According to GFN1-xTB (tight binding), ordered Hf0.25Zr0.25Ti0.5SSe (C2/m) (at 3 gigapascals) (remark: doubtful: it relaxed to a cell whose proportions differ from the given one's by over 8%) has a V/N of 19.4 Å3/atom. According to HSE, MnInOSe (P4/nmm) has a magnetization M of 0.92 μ_B/atom. According to WC, Nb2Cr2CN2 (Imm2) has a magnetization M of 0.52 μ_B/atom. At the r²SCAN level, Ga3PdY4 (Imm2) shows a mean density of states in a window of roughly ±0.2 eV centred on EF of 0.654 states/eV per atom.